| Formula | Symmetry | System | Functional | Result |
|---|---|---|---|---|
| TiTaOs4AlSi | P4/mmm | temperature: 300 | Boltzmann equation in r2SCAN | r2SCAN BTE mode-averaged phonon linewidth normalized by frequency at 300 K 0.43 %; off-diagonal share of the lattice thermal conductivity at 300 K from r2SCAN Boltzmann transport 0.64 % |
| wurtzite mercury(II) telluride | - | temperature: 300 | Boltzmann equation in r2SCAN+rVV10 | r2SCAN BTE mode-averaged phonon linewidth normalized by frequency at 300 K 14.07 % |